At the LDA level, the strontium manganese germanide SrMnGe (P4/nmm) shows a net magnetic moment μ of 0.66 Bohr magnetons per atom.
At the r2SCAN+rVV10 level, Pb₅SnS₅Te (P3m1) (-1.5% (0001) biaxial strain) shows an ε_zz (z normal to the (0001) plane) of 1.631 %.
At the CAM-B3LYP level, Cd3Mg3S2Se4 (P3m1) (-1% uniaxial strain along [11-20]) shows a theoretical smallest valence-to-conduction band gap at the same k-point of 4.847 eV.
At the r²SCAN level, the cobalt silicide CoSi₂ (Pnnm) shows a unit-cell edge length a of 5.394 Å, a length of lattice vector b of 5.602 Å, a c-axis lattice parameter of 2.605 Å, a ρ_calc of 4.857 g cm⁻³ and an average nearest-neighbor distance of 2.273 Å. In the lab, CoSi2 (cubic, Fm-3m) shows a density of 4.95 g/cm³.
At the HSE level, La2InO2 (I4/mmm) (-0.8% biaxial strain in the (001) plane) shows a volume per atom of 24.5 A^3/atom.
According to HSE, the zirconium germanide ZrGe (F4̄3m) (remark: doubtful: it includes the strain energy of another functional's geometry) has a ΔE (vs. Pnma phase) of 1122 meV per atom.
At the GGA-PBEsol level, C54 TiGe₂ (-0.5% (010) biaxial strain) shows an average DOS within approximately ±0.2 eV of the Fermi level of 0.355 states/eV per atom, an elastic strain energy of 0.905 meV per atom and a ⟨σ_∥⟩ (tension positive) of -1.889 GPa.
At the LDA level, the sodium aluminum arsenide NaAlAs (C2/m) (same cell size and shape as NaInAs) shows an average DOS within approximately ±0.2 eV of the Fermi level of 0.071 states/eV per atom.
At the GGA-PBEsol level, the yttrium lutetium chromium oxide YLuCr₂O₈ (I4̄m2) (NM calculation) shows an average DOS within approximately ±0.4 eV of the Fermi level of 0.773 states/eV per atom and an E − E(FM start) of 153.9 meV per Cr atom.
According to HSE, Hf4Zr4Mo3WIr4 (P-43m) has an average DOS within approximately ±0.4 eV of the Fermi level of 0.642 states/eV per atom.
According to HSE, intermetallic TiW₂Al₆ (C222) (under 12 GPa pressure) has an average DOS within approximately ±0.2 eV of the Fermi level of 0.482 states/eV per atom.
According to WC, Pt4CuAl5 (P4/mmm) has an average DOS within approximately ±0.2 eV of the Fermi level of 0.292 states/eV per atom.